Calculated properties

Formula & Space group & System & Functional & Remark & Result \\
\hline
ZrMnZn3Hg & R3m & +0.8% uniaxial strain along [0001] & r2SCAN & - & DOS within ~0.2 eV of E$_F$ 0.598 states/eV per atom; spin polarization P close to the Fermi level -24.82 %; largest local spin magnetic moment μ$_{spin}$ 3.823 Bohr magnetons \\
Cu2HgPbSeTe3 & Cm & on the lattice of Cu2HgGeSeTe3 & PBEsol & - & DOS within ~0.2 eV of E$_F$ 0.184 states/eV per atom \\
rhombohedral lead zinc telluride (PbZn$_4$Te$_5$) & R$\bar{3}$m & at 4 GPa & r2SCAN & - & DOS within ~0.2 eV of E$_F$ 0.218 states/eV per atom \\
trigonal TiPt$_2$S$_2$Se$_4$ & P$\bar{3}$m1 & -1% biaxial strain in the (0001) plane & LDA & - & DOS within ~0.2 eV of E$_F$ 0.251 states/eV per atom \\
hexagonal Hf-Ti-Al compound HfTiAl & P6$_3$/mmc & - & HSE06 & - & DOS within ~0.2 eV of E$_F$ 0.727 states/eV per atom \\
monoclinic Co-Ni-Ga compound CoNiGa$_2$ & Pm & - & r2SCAN & - & DOS within ~0.2 eV of E$_F$ 0.473 states/eV per atom; average electron speed at the Fermi level 4.325 10⁵ m/s \\
Y3AgO & P4/mbm & - & v2-sregTM & - & DOS within ~0.2 eV of E$_F$ 0.738 states/eV per atom \\
orthorhombic Fe-Co-Pt-Ni compound FeCoPtNi & Pmmm & -1% biaxial strain in the (001) plane & PBEsol & - & DOS within ~0.2 eV of E$_F$ 0.742 states/eV per atom; spin polarization P close to the Fermi level -34.19 %; largest local spin magnetic moment μ$_{spin}$ 2.831 Bohr magnetons; total energy per atom referenced to zero strain 2.717 meV atom⁻¹; mean in-plane normal stress in the tension-positive convention -3.604 GPa \\
orthorhombic Ca-La-Ga-Sn compound CaLaGaSn & Amm2 & - & vdW-DF3-opt1 & - & DOS within ~0.2 eV of E$_F$ 0.553 states/eV per atom; average electron speed at the Fermi level 3.003 10⁵ m/s \\
SrCaCu2O4 & I4/mmm & - & PBEsol & - & DOS within ~0.2 eV of E$_F$ 0.184 states/eV per atom \\
tetragonal Ir-Ag-Zn compound Ir$_2$AgZn$_5$ & I4/mmm & -0.5% uniaxial strain along [100] & PBEsol & - & DOS within ~0.2 eV of E$_F$ 0.366 states/eV per atom; total energy per atom referenced to zero strain 0.217 meV atom⁻¹; uniaxial stress σ (positive in tension) -1.012 GPa \\
fluorite-type PbO$_2$ & - & - & LDA & - & DOS within ~0.2 eV of E$_F$ 0.277 states/eV per atom; average electron speed at the Fermi level 2.177 10⁵ m/s \\
trigonal MoSeTe & P3m1 & on the lattice of MnSeTe & r2SCAN+rVV10 & - & DOS within ~0.2 eV of E$_F$ 0.492 states/eV per atom; average electron speed at the Fermi level 1.821 10⁵ m/s; G$_{Hill}$ 33.01 GPa; VRH Young's modulus 80.91 GPa; C11 98.66 GPa; C12 23.42 GPa \\
WFe4 & I4/m & - & r2SCAN & doubtful & DOS within ~0.2 eV of E$_F$ 1.383 states/eV per atom; G$_{Hill}$ 130.6 GPa; VRH Young's modulus 343.7 GPa; C11 464.8 GPa; C12 207.4 GPa; C13 263.4 GPa \\
trigonal lanthanum bismuth selenide (La$_3$BiSe$_2$) & P$\bar{3}$m1 & +1.5% biaxial strain in the (0001) plane, other dimensions held & BEEF-vdW & - & DOS within ~0.2 eV of E$_F$ 0.667 states/eV per atom; total energy per atom referenced to zero strain 5.320 meV atom⁻¹; mean in-plane normal stress in the tension-positive convention 1.759 GPa \\
Fe2WCSn & P4/mmm & - & PBEsol & - & DOS within ~0.2 eV of E$_F$ 0.638 states/eV per atom; spin polarization P close to the Fermi level -38.89 %; G$_{Hill}$ 108.9 GPa; VRH Young's modulus 280.6 GPa; C11 362.7 GPa; C12 164.7 GPa \\
orthorhombic calcium gold germanide (CaAuGe$_2$) & Cmcm & - & TASK & - & DOS within ~0.2 eV of E$_F$ 0.231 states/eV per atom \\
tetragonal Ta-Re compound Ta$_5$Re$_3$ & P4/mmm & - & HSE06 & - & DOS within ~0.2 eV of E$_F$ 0.223 states/eV per atom \\
cubic scandium indium oxide (Sc$_3$InO) & Pm$\bar{3}$m & - & LAK & - & DOS within ~0.2 eV of E$_F$ 0.727 states/eV per atom \\
tetragonal Ti-Ir-Rh-Ga compound TiIrRhGa & I$\bar{4}$m2 & - & WC & - & DOS within ~0.2 eV of E$_F$ 0.271 states/eV per atom; average electron speed at the Fermi level 6.541 10⁵ m/s \\
tetragonal Mo-Ni compound Mo$_2$Ni & I4/mcm & - & mBEEF & - & DOS within ~0.2 eV of E$_F$ 1.000 states/eV per atom \\
rhombohedral In$_5$N$_3$P$_2$ & R3m & - & vdW-DF & - & DOS within ~0.2 eV of E$_F$ 0.074 states/eV per atom \\
tetragonal Zr-Hf-Al compound ZrHf$_2$Al$_4$ & I4/mmm & on the lattice of ZrTa2Al4 & PBEsol & - & DOS within ~0.2 eV of E$_F$ 0.620 states/eV per atom \\
hexagonal In-Bi compound InBi & P$\bar{6}$m2 & - & WC & - & DOS within ~0.2 eV of E$_F$ 0.546 states/eV per atom; average electron speed at the Fermi level 9.389 10⁵ m/s \\
monoclinic HfZr$_2$STe$_5$ & Cm & +1% biaxial strain in the (001) plane, other dimensions held & vdW-DF3-opt1 & - & DOS within ~0.2 eV of E$_F$ 0.230 states/eV per atom \\
TiSn2S2Te2Se2 & C2/m & - & rev-vdW-DF2 & - & DOS within ~0.2 eV of E$_F$ 0.334 states/eV per atom \\
Pt7In & Fm-3m & - & BLYP & doubtful & DOS within ~0.2 eV of E$_F$ 1.276 states/eV per atom \\
orthorhombic W-Ni-Pt compound W$_2$NiPt & Pmmm & - & LAK & - & DOS within ~0.2 eV of E$_F$ 0.666 states/eV per atom; average electron speed at the Fermi level 3.831 10⁵ m/s \\
orthorhombic V-Ir-Co-Ni compound VIrCoNi & Pmmm & - & LDA (VWN) & - & DOS within ~0.2 eV of E$_F$ 0.720 states/eV per atom; average electron speed at the Fermi level 2.730 10⁵ m/s; spin polarization P close to the Fermi level -20.71 %; largest local spin magnetic moment μ$_{spin}$ 0.629 Bohr magnetons \\
orthorhombic TaGeW$_2$Si$_2$ & Amm2 & - & HSEsol & - & DOS within ~0.2 eV of E$_F$ 0.443 states/eV per atom \\
HfTi2Mo2N5 & R3m & - & PBEsol & - & DOS within ~0.2 eV of E$_F$ 0.514 states/eV per atom \\
monoclinic Cu$_2$HgPbS$_3$Se & Cm & - & vdW-DF2 & - & DOS within ~0.2 eV of E$_F$ 0.528 states/eV per atom \\